Relaxed structures from a DFT study of these cases:
- W in place of one N atom in the top plane of the TiN(100) surface
- W in place of one N atom 2.1 Å below the TiN(100) surface
- W in place of one N atom 4.3 Å below the TiN(100) surface

They can include metastable forms, forms that only their symmetry keeps from distorting, and reference structures, such as a clean host or a free molecule. Many lattices were held, and may come from another functional. Learned potentials proposed many of the starting structures, and made any amorphous part.

A slab (47 N, 48 Ti and 1 W atoms), relaxed in rev-vdW-DF2 with the first 32 atoms held:
96
Lattice="8.4645 0 0 0 8.4645 0 0 0 24.1" pbc="T T F"
N 0 0 5.5
Ti 2.116 0 5.5
N 4.232 0 5.5
Ti 6.348 0 5.5
Ti 0 2.116 5.5
N 2.116 2.116 5.5
Ti 4.232 2.116 5.5
N 6.348 2.116 5.5
N 0 4.232 5.5
Ti 2.116 4.232 5.5
N 4.232 4.232 5.5
Ti 6.348 4.232 5.5
Ti 0 6.348 5.5
N 2.116 6.348 5.5
Ti 4.232 6.348 5.5
N 6.348 6.348 5.5
Ti 0 0 7.616
N 2.116 0 7.616
Ti 4.232 0 7.616
N 6.348 0 7.616
N 0 2.116 7.616
Ti 2.116 2.116 7.616
N 4.232 2.116 7.616
Ti 6.348 2.116 7.616
Ti 0 4.232 7.616
N 2.116 4.232 7.616
Ti 4.232 4.232 7.616
N 6.348 4.232 7.616
N 0 6.348 7.616
Ti 2.116 6.348 7.616
N 4.232 6.348 7.616
Ti 6.348 6.348 7.616
N 0 0 9.734
N 4.232 0 9.735
Ti 0 2.116 9.722
N 2.116 2.116 9.735
Ti 4.232 2.116 9.72
N 6.349 2.116 9.735
N 0 4.233 9.734
Ti 2.114 4.234 9.724
N 4.232 4.233 9.735
Ti 6.351 4.234 9.724
Ti 0 6.348 9.722
N 2.116 6.348 9.734
Ti 4.232 6.348 9.722
N 6.349 6.348 9.734
Ti 2.114 8.462 9.724
Ti 6.351 8.462 9.724
N 2.117 0.001 11.815
N 6.347 0.001 11.815
N 0 2.116 11.812
N 4.232 2.116 11.805
N 2.117 4.231 11.815
N 6.347 4.231 11.815
N 0 6.348 11.832
N 4.232 6.349 11.812
Ti 0 0.005 11.861
Ti 4.232 0.006 11.855
Ti 2.122 2.116 11.855
Ti 6.342 2.116 11.855
Ti 0 4.228 11.861
Ti 4.232 4.226 11.855
Ti 2.121 6.349 11.861
Ti 6.344 6.349 11.861
Ti 0 2.116 13.901
Ti 4.232 2.116 13.897
Ti 2.095 4.254 13.919
Ti 6.37 4.254 13.919
Ti 0 6.349 13.918
Ti 4.232 6.349 13.901
Ti 2.095 8.443 13.919
Ti 6.37 8.443 13.919
N 4.232 0.002 13.96
N 2.118 2.116 13.96
N 6.347 2.116 13.96
N 0 4.24 13.98
N 4.232 4.231 13.96
N 2.108 6.349 13.98
N 6.356 6.349 13.979
N 0 8.457 13.98
Ti 4.232 0.018 15.931
Ti 2.134 2.116 15.931
Ti 6.331 2.116 15.931
Ti 4.233 4.215 15.931
Ti 0 0.058 15.993
Ti 0 4.175 15.993
Ti 2.174 6.348 15.993
Ti 6.291 6.348 15.993
N 2.161 0.045 16.067
N 6.304 0.045 16.067
N 0 2.116 16.136
N 4.233 2.116 16.096
N 2.161 4.188 16.067
N 6.304 4.188 16.067
N 4.233 6.349 16.136
W 0 6.349 17.228

A slab (47 N, 48 Ti and 1 W atoms), relaxed in rev-vdW-DF2 with the first 32 atoms held:
96
Lattice="8.4645 0 0 0 8.4645 0 0 0 24.1" pbc="T T F"
N 0 0 5.5
Ti 2.116 0 5.5
N 4.232 0 5.5
Ti 6.348 0 5.5
Ti 0 2.116 5.5
N 2.116 2.116 5.5
Ti 4.232 2.116 5.5
N 6.348 2.116 5.5
N 0 4.232 5.5
Ti 2.116 4.232 5.5
N 4.232 4.232 5.5
Ti 6.348 4.232 5.5
Ti 0 6.348 5.5
N 2.116 6.348 5.5
Ti 4.232 6.348 5.5
N 6.348 6.348 5.5
Ti 0 0 7.616
N 2.116 0 7.616
Ti 4.232 0 7.616
N 6.348 0 7.616
N 0 2.116 7.616
Ti 2.116 2.116 7.616
N 4.232 2.116 7.616
Ti 6.348 2.116 7.616
Ti 0 4.232 7.616
N 2.116 4.232 7.616
Ti 4.232 4.232 7.616
N 6.348 4.232 7.616
N 0 6.348 7.616
Ti 2.116 6.348 7.616
N 4.232 6.348 7.616
Ti 6.348 6.348 7.616
N 2.117 6.347 9.594
Ti 6.344 0 9.733
N 8.459 0.005 9.736
Ti 2.133 0.072 9.677
Ti 0.001 2.121 9.733
Ti 2.127 4.207 9.739
Ti 4.258 6.337 9.739
Ti 8.393 6.332 9.677
N 4.239 0 9.759
N 2.123 2.136 9.763
Ti 4.242 2.122 9.753
N 6.354 2.11 9.761
N 0 4.226 9.759
N 4.234 4.231 9.767
Ti 6.343 4.222 9.753
N 6.329 6.342 9.763
Ti 1.931 6.533 11.517
N 2.13 0.035 11.803
N 8.43 6.335 11.803
Ti 8.461 0.003 11.886
N 0.015 2.099 11.853
Ti 2.149 2.081 11.902
N 4.256 2.098 11.871
Ti 6.359 2.106 11.903
Ti 0.026 4.192 11.907
Ti 4.259 4.205 11.895
N 6.367 4.209 11.871
N 2.118 4.27 11.924
N 4.195 6.347 11.924
Ti 6.384 6.316 11.902
Ti 4.273 8.439 11.908
N 6.366 8.45 11.853
W 2.63 5.835 13.585
Ti 0.019 1.992 13.982
Ti 4.286 2.056 14.007
N 6.394 2.071 14.033
Ti 6.409 4.178 14.007
Ti 0.137 6.254 13.974
Ti 2.211 8.328 13.974
N 0.095 8.37 14.007
Ti 6.472 8.446 13.982
N 4.358 0.011 14.062
N 2.178 1.865 14.063
N 8.454 4.106 14.062
N 4.232 4.232 14.076
N 6.599 6.286 14.063
Ti 1.971 3.805 14.224
Ti 4.66 6.494 14.224
Ti 6.431 2.034 16.028
Ti 4.305 4.159 16.049
Ti 0.108 8.357 16.006
Ti 2.206 1.947 16.101
Ti 0.051 4.113 16.085
Ti 2.226 6.238 16.101
Ti 6.518 6.259 16.101
Ti 4.351 8.414 16.085
N 0.063 1.988 16.207
N 4.321 2.036 16.222
N 6.428 4.144 16.222
N 0.119 6.241 16.208
N 2.224 8.345 16.207
N 6.476 8.402 16.207
N 2.18 4.068 16.3
N 4.396 6.285 16.3

A slab (47 N, 48 Ti and 1 W atoms), relaxed in rev-vdW-DF2 with the first 32 atoms held:
96
Lattice="8.4645 0 0 0 8.4645 0 0 0 24.1" pbc="T T F"
N 0 0 5.5
Ti 2.116 0 5.5
N 4.232 0 5.5
Ti 6.348 0 5.5
Ti 0 2.116 5.5
N 2.116 2.116 5.5
Ti 4.232 2.116 5.5
N 6.348 2.116 5.5
N 0 4.232 5.5
Ti 2.116 4.232 5.5
N 4.232 4.232 5.5
Ti 6.348 4.232 5.5
Ti 0 6.348 5.5
N 2.116 6.348 5.5
Ti 4.232 6.348 5.5
N 6.348 6.348 5.5
Ti 0 0 7.616
N 2.116 0 7.616
Ti 4.232 0 7.616
N 6.348 0 7.616
N 0 2.116 7.616
Ti 2.116 2.116 7.616
N 4.232 2.116 7.616
Ti 6.348 2.116 7.616
Ti 0 4.232 7.616
N 2.116 4.232 7.616
Ti 4.232 4.232 7.616
N 6.348 4.232 7.616
N 0 6.348 7.616
Ti 2.116 6.348 7.616
N 4.232 6.348 7.616
Ti 6.348 6.348 7.616
N 0 0 9.738
N 4.231 0 9.741
Ti 6.345 0.002 9.727
N 2.116 2.113 9.734
Ti 4.233 2.117 9.726
N 6.347 2.118 9.736
Ti 8.463 2.119 9.727
N 0 4.234 9.741
Ti 2.117 4.233 9.74
N 4.233 4.232 9.738
Ti 6.348 4.232 9.725
Ti 0.003 6.347 9.735
N 2.116 6.349 9.722
Ti 4.232 6.348 9.74
N 6.352 6.349 9.734
Ti 2.118 8.462 9.735
N 6.348 0.007 11.812
N 4.232 2.116 11.812
N 8.458 2.117 11.812
N 2.116 4.232 11.823
N 6.349 4.233 11.812
N 4.233 6.349 11.823
Ti 2.111 6.354 11.772
Ti 2.113 2.104 11.856
Ti 6.346 2.119 11.854
Ti 0.018 4.253 11.88
Ti 4.213 4.252 11.871
N 0.006 6.352 11.852
Ti 6.361 6.352 11.856
Ti 0.018 8.447 11.871
Ti 4.212 8.447 11.88
N 2.112 8.459 11.852
Ti 6.334 0.002 13.902
N 8.445 0.02 13.941
Ti 4.211 2.108 13.908
Ti 8.463 2.132 13.902
Ti 2.11 4.186 13.899
Ti 6.357 4.255 13.908
Ti 4.279 6.356 13.899
N 4.219 0.002 13.971
N 2.105 2.104 13.985
N 6.335 2.13 13.962
N 4.239 4.226 13.955
N 8.463 4.246 13.971
Ti 0.004 6.371 13.988
N 6.361 6.36 13.985
Ti 2.094 8.461 13.988
Ti 4.243 0.002 15.943
Ti 8.316 0.149 15.938
Ti 6.298 2.167 15.937
Ti 4.247 4.219 15.93
Ti 8.463 4.222 15.943
W 2.218 6.247 15.91
Ti 2.129 2.16 15.97
Ti 6.305 6.336 15.971
N 6.303 0.035 16.113
N 4.218 2.109 16.119
N 8.431 2.162 16.113
N 2.13 4.189 16.096
N 6.356 4.247 16.119
N 4.276 6.335 16.096
N 0.037 6.425 16.258
N 2.04 8.428 16.259
Ti 1.118 7.346 17.733

A slab (47 N, 48 Ti and 1 W atoms), relaxed in rev-vdW-DF2 with the first 32 atoms held:
96
Lattice="8.4645 0 0 0 8.4645 0 0 0 24.1" pbc="T T F"
N 0 0 5.5
Ti 2.116 0 5.5
N 4.232 0 5.5
Ti 6.348 0 5.5
Ti 0 2.116 5.5
N 2.116 2.116 5.5
Ti 4.232 2.116 5.5
N 6.348 2.116 5.5
N 0 4.232 5.5
Ti 2.116 4.232 5.5
N 4.232 4.232 5.5
Ti 6.348 4.232 5.5
Ti 0 6.348 5.5
N 2.116 6.348 5.5
Ti 4.232 6.348 5.5
N 6.348 6.348 5.5
Ti 0 0 7.616
N 2.116 0 7.616
Ti 4.232 0 7.616
N 6.348 0 7.616
N 0 2.116 7.616
Ti 2.116 2.116 7.616
N 4.232 2.116 7.616
Ti 6.348 2.116 7.616
Ti 0 4.232 7.616
N 2.116 4.232 7.616
Ti 4.232 4.232 7.616
N 6.348 4.232 7.616
N 0 6.348 7.616
Ti 2.116 6.348 7.616
N 4.232 6.348 7.616
Ti 6.348 6.348 7.616
Ti 6.412 0.003 9.693
N 2.07 2.149 9.671
Ti 8.389 2.126 9.674
Ti 2.119 4.296 9.693
Ti 4.242 6.272 9.674
Ti 0.012 6.361 9.728
N 4.265 8.418 9.671
N 0.026 0.016 9.756
Ti 4.228 2.112 9.778
N 6.319 2.109 9.769
N 4.225 4.202 9.769
Ti 6.334 4.218 9.757
N 8.447 4.252 9.757
N 6.369 6.33 9.757
N 2.133 6.374 9.756
Ti 2.115 8.463 9.751
Ti 1.791 2.373 11.624
Ti 4.489 8.139 11.623
N 2.215 0.098 11.85
Ti 0.027 0.03 11.913
Ti 6.322 2.131 11.936
N 8.329 2.149 11.886
Ti 4.247 4.206 11.935
N 6.342 4.225 11.899
N 2.079 4.33 11.855
Ti 8.418 4.325 11.933
N 4.265 6.212 11.886
Ti 6.442 6.302 11.933
N 0.053 6.401 11.86
Ti 2.147 6.375 11.913
N 6.446 8.428 11.855
W 3.78 1.663 12.413
N 0.064 0.068 14.029
Ti 2.172 0.055 14.008
Ti 6.414 0.082 14.023
Ti 0.063 2.173 14.034
N 0.075 4.307 14.049
Ti 2.199 4.298 14.023
Ti 6.421 4.304 14.048
Ti 0.083 6.431 13.984
N 2.184 6.412 14.029
Ti 4.289 6.411 14.034
N 6.424 6.423 14.049
N 4.312 0.138 14.055
N 2.254 2.195 14.054
N 6.481 2.2 14.157
N 4.316 4.364 14.157
Ti 4.502 2.386 14.461
Ti 0.096 0.072 16.024
Ti 0.098 4.326 16.035
Ti 2.189 6.444 16.024
Ti 6.443 6.447 16.035
Ti 4.305 0.089 16.102
Ti 2.205 2.189 16.102
N 2.199 0.082 16.198
N 6.449 0.075 16.224
N 0.111 2.198 16.232
Ti 6.508 2.188 16.185
N 2.191 4.332 16.224
Ti 4.305 4.391 16.185
N 0.086 6.434 16.177
N 4.314 6.459 16.232
N 6.464 4.347 16.266
N 4.312 2.195 16.492

A slab (47 N, 48 Ti and 1 W atoms), relaxed in rev-vdW-DF2 with the first 32 atoms held:
96
Lattice="8.4645 0 0 0 8.4645 0 0 0 24.1" pbc="T T F"
N 0 0 5.5
Ti 2.116 0 5.5
N 4.232 0 5.5
Ti 6.348 0 5.5
Ti 0 2.116 5.5
N 2.116 2.116 5.5
Ti 4.232 2.116 5.5
N 6.348 2.116 5.5
N 0 4.232 5.5
Ti 2.116 4.232 5.5
N 4.232 4.232 5.5
Ti 6.348 4.232 5.5
Ti 0 6.348 5.5
N 2.116 6.348 5.5
Ti 4.232 6.348 5.5
N 6.348 6.348 5.5
Ti 0 0 7.616
N 2.116 0 7.616
Ti 4.232 0 7.616
N 6.348 0 7.616
N 0 2.116 7.616
Ti 2.116 2.116 7.616
N 4.232 2.116 7.616
Ti 6.348 2.116 7.616
Ti 0 4.232 7.616
N 2.116 4.232 7.616
Ti 4.232 4.232 7.616
N 6.348 4.232 7.616
N 0 6.348 7.616
Ti 2.116 6.348 7.616
N 4.232 6.348 7.616
Ti 6.348 6.348 7.616
Ti 4.441 2.325 9.499
N 6.392 2.108 9.736
Ti 8.427 2.086 9.75
Ti 2.064 4.21 9.747
N 4.224 4.276 9.736
Ti 6.371 4.255 9.748
Ti 4.202 6.311 9.75
Ti 2.067 8.416 9.74
Ti 6.326 8.413 9.747
N 4.215 0.016 9.835
N 2.132 2.099 9.835
N 8.45 4.213 9.784
N 2.092 6.323 9.785
N 6.329 6.334 9.784
Ti 8.451 6.335 9.758
N 8.439 8.441 9.784
W 3.625 1.509 11.436
Ti 6.227 2.026 11.938
N 8.232 2.052 11.887
Ti 4.141 4.112 11.938
N 6.244 4.128 11.889
N 1.982 4.245 11.929
Ti 8.317 4.246 11.946
N 4.167 6.116 11.887
Ti 6.361 6.202 11.945
N 8.43 6.315 11.888
N 6.36 8.332 11.929
N 2.1 8.449 11.923
Ti 2.047 6.275 11.961
Ti 8.39 8.396 11.961
Ti 1.672 2.306 12.222
Ti 4.421 8.022 12.222
Ti 6.217 4.103 14.017
Ti 8.406 6.292 14.024
Ti 2.041 8.391 14.048
Ti 4.119 2.005 14.065
N 6.212 2.011 14.076
Ti 8.289 2.019 14.109
N 4.125 4.097 14.076
Ti 2.033 4.196 14.092
N 8.344 4.168 14.095
Ti 4.133 6.174 14.11
N 6.282 6.23 14.095
N 2.039 6.287 14.085
Ti 6.311 8.384 14.092
N 8.401 8.389 14.084
N 1.961 2.068 14.191
N 4.183 8.311 14.191
Ti 1.989 2.05 16.129
Ti 6.257 2.023 16.083
Ti 4.137 4.143 16.083
Ti 8.349 4.156 16.069
Ti 6.27 6.235 16.069
Ti 2.017 6.254 16.078
Ti 4.164 8.34 16.129
Ti 8.368 8.368 16.078
N 4.126 2.012 16.24
N 6.251 4.137 16.229
N 8.37 6.256 16.226
N 2.018 8.368 16.25
N 8.357 2.031 16.27
N 2.014 4.147 16.275
N 4.145 6.243 16.271
N 6.261 8.364 16.275
